DFT results

At the DFT (PBEsol) level, Ta substituting for Al in AlSb (space group F-43m) (1 in 27) shows a ΔE_sub of 3.15 eV. According to DFT (r2SCAN), a substitutional Fe impurity at the In site (site 1 of 8) in In2PAs (space group #8) (1-in-16 replacement) has a ΔE_sub of 1.43 eV. At the r²SCAN+rVV10 level, a substitutional Pd impurity at the Ru site in Ti2TaRu4Al (space group #123) (1-in-16 replacement) shows a ΔE_sub of 1.01 eV. At the r²SCAN+SOC level, a substitutional S impurity at the Se site (3-fold site) in Pt4CuSe8 (space group #166) (1-in-16 replacement) (remark: doubtful: it includes the strain energy of another functional's geometry) shows a ΔE_sub of 0.01 eV. According to DFT (PBEsol), a substitutional Sb impurity at the Mo site in TiV2MoN4 (space group #156) (1-in-4 replacement) has a ΔE_sub of 5.75 eV. At the hybrid DFT (HSE06) level, a substitutional vanadium impurity at the Os site in Rb2OsF2Br4 (space group #12) (1-in-4 replacement) (remark: doubtful: it includes the strain energy of another functional's geometry) shows a ΔE_sub of -4.66 eV. At the hybrid DFT (HSE06) level, a substitutional In impurity at the Ga site in Sc2Ir3Ga (space group #164) (1-in-6 replacement) shows a ΔE_sub of 0.71 eV. According to DFT (r2SCAN), a substitutional P impurity at the As site in VPd5As (space group #123) (1-in-4 replacement) has a ΔE_sub of -0.46 eV. At the DFT (LDA) level, a substitutional O impurity at the N site in Ca3GaN (space group #221) (1-in-7 replacement) shows a ΔE_sub of -3.93 eV. According to PET-MAD-S 1.6 (machine-learned potential), a substitutional Cd impurity at the Cu site (site 1 of 2) in AuCu3 (space group #139) (1-in-24 replacement) has a ΔE_sub of 0.23 eV. According to SevenNet-l3i5 (machine-learned potential), a substitutional Fe impurity at the Mn site in CrB-type MnB (1-in-12 replacement) has a ΔE_sub of 0.36 eV. According to rVV10, a substitutional Se impurity at the S site (site 4 of 4) in TaS4 (space group #15) (1-in-32 replacement) (remark: doubtful: the cell isn't fully relaxed) has a ΔE_sub of 0.37 eV. At the r²SCAN+rVV10 level, a substitutional Mo impurity at the Fe site (next to 4 Fe and 8 Ni) in Fe3Ni5 (space group #65) (1-in-12 replacement) (remark: doubtful: it includes the strain energy of another functional's geometry) shows a ΔE_sub of 1.04 eV. At the r²SCAN+SOC level, N substituting for C in Zr4RuAlC2 (space group P-6m2) (1 in 8) shows a ΔE_sub of -1.95 eV. According to hybrid DFT (HSE06), a substitutional As impurity at the N site in La6Sn2NO (space group #225) (1-in-4 replacement) (remark: doubtful) has a ΔE_sub of 2.05 eV. At the optB88-vdW level, a substitutional Sb impurity at the Te site (site 5 of 5) in Hf3STe5 (space group #156) (1-in-20 replacement) (remark: doubtful: it includes the strain energy of another functional's geometry) shows a ΔE_sub of 1.55 eV.